compound  case  theory  d(Ge–N) for the bond to the leaving group [Å]  interatomic distance between Ge and O in the new bond [Å]  new bond–leaving group bond angle [degrees]
second intermediate in the aqueous cleavage of the Ge-N bond of GeF3-NHGe(OH)3 (a cluster model of the oxidised surface of a nitride of Ge) by HF  3 further explicit waters, etchant at 1 mol/L, associative path; at this point: adduct  B3LYP-D4/C-PCM  1.922  1.938  92